Computed values

An O atom (bonded to 3 In; 3.24 Å from the defect) at interstitial H (charge -1; as a hydroxyl; nearest metals Ga at 2.5 Å, Zn at 2.5 Å, In at 2.7 Å, Zn at 3.0 Å and In at 3.1 Å) in amorphous InGaZnO4 of low density (5.24 g/cm³) was studied in HSE06 on r²SCAN geometries (remark: such values missed their lab check; a learned potential made the glass; it may ionize in a larger cell; metals trap two of the electrons, and in HSE06 such forms are almost never as stable as charge +1; includes a lasting rearrangement of the glass), where its quadrupole coupling C_Q of ¹⁷O equals 6.01 MHz.